Calculated properties

We ran r2SCAN on r2SCAN+rVV10 geometries on an O atom (in C12H29HfO4; bonded to H, C and Hf; donating an H bond to O) of reacted Hf(OiPr)4 (turned into C12H29HfO4 (with H from the slab, on O)) on α-cristobalite SiO2(101) surface with 4.9 single silanol groups per nm² (surface coverage 0.61 nm⁻²) (remark: other products may be lower) and found that its Bader effective charge of oxygen in the ground state is -1.24 e, its Bader charge of O with the core hole (hole charge included) is -0.80 e and its Bader electrons gained by the adsorbate upon core-hole creation (overestimates the charge transfer) is 0.09. We ran DFT (r2SCAN) on a Mo dopant on a Hf site in m-HfO2 (q = +2) and found that its Bader charge on a single O atom at 1.8 Å from the defect centre is -1.09 e, its Bader charge on a single O atom at 1.9 Å from the defect centre is -1.11 e, its ⟨q_Bader⟩ over 3 O atoms at 2.0 Å from the defect centre is -1.21 e, its Bader charge on a single O atom at 2.2 Å from the defect centre is -1.27 e, its Bader charge on a single O atom at 2.3 Å from the defect centre is -1.30 e and its Bader charge on a single Hf atom at 3.3 Å from the defect centre is 2.66 e.